We ran r2SCAN+rVV10 on the band of the antisymmetric N-C stretch of CH3 bonded to N (mixed with the rock of CH3 bonded to N; the lower in wavenumber of 2 such; one mode per cell) at the reacting site before the step O-Hf(C5H5)(NMe2)2* → O-HfH(C5H5)(NMe2)* + MeN=CH2 (earlier: HfCp(NMe2)3 binds at O-H and loses NMe2 as HNMe2) on α-cristobalite SiO2(101) with 4.9 single silanols per nm² (1.6 nm² cell) (remark: such values missed their lab check in r2SCAN+rVV10) and found that its harmonic vibrational wavenumber ν̃ is 1131 cm⁻¹.